crystal & symmetry & case & method & remark & result \\
\hline
intermetallic CoRhGa$_2$ & #225 & no spin & r2SCAN & - & volume 12.6 Å³/atom \\
cesium beryllium vanadium oxide (CsBeVO$_4$) & #216 & - & r2SCAN & - & density 3.71 g/cm³; energy above competing phases -11 meV/atom; cohesive energy 5.62 eV/atom \\
potassium hexafluoromolybdate(III) & #206 & - & r2SCAN & - & shear modulus 11 GPa; Young's modulus 30 GPa \\
NaCu$_{15}$ZnBe$_7$Si$_8$Te$_{32}$ & #1 & - & r2SCANh & - & net magnetic moment 0.00 μB/atom \\
Li3Mn4O8 & P43212 & - & r2SCAN+U & - & bulk modulus 110 GPa \\
(02$\bar{2}$1) Ir$_4$Ge$_3$Sb$_6$Se$_3$ surface & #148 & - & r2SCAN & on (02−21), next to Ir, at a higher saddle than the lowest, with the bond at 1.06 Å & transition-state energy for splitting H2 in r2SCAN -0.68 eV \\
CsAlAs2S5 & P1 & (1-32) surface & r2SCAN & perhaps lowered by a distortion & surface energy 0.34 J/m2 \\
Cu8As15TeO48 & C2 & - & r2SCAN & the magnetic order is undecided & net magnetic moment 0.10 μB/atom \\
thorium aluminum carbide (ThAl$_4$C$_4$) & #87 & - & r2SCAN & - & formation energy -0.33 eV/atom \\
PbNiO3 & R3c & - & HSE06 & - & largest atomic moment 1.69 μB; magnetisation 0.00 T; lead of parallel spins over the best other order -35 meV per magnetic atom \\
niobium vanadium oxide (Nb$_5$V$_7$O$_{30}$) & #3 & - & r2SCAN+rVV10 & - & net magnetic moment 0.00 μB/atom \\
Zr$_3$TeO$_8$ & #29 & - & r2SCAN & - & shear modulus 41 GPa; Young's modulus 108 GPa \\
potassium indium aluminum telluride (K$_3$In$_2$AlTe$_6$) & #140 & - & r2SCAN+rVV10 & - & density 4.74 g/cm³; energy above competing phases 3 meV/atom; cohesive energy 3.14 eV/atom \\
CuHgSeBr & Pmma & (001) surface & r2SCAN+rVV10 & - & ionization energy 5.55 eV \\
(001) intermetallic MgNiPt$_4$Zn$_4$ surface & #2 & - & PET-MAD & - & adsorption energy of whole H2 by a learned potential, which relaxed the structures -0.08 eV \\
(11$\bar{2}$2) intermetallic YHf$_2$ surface & #191 & - & r2SCAN & - & work function 3.49 eV \\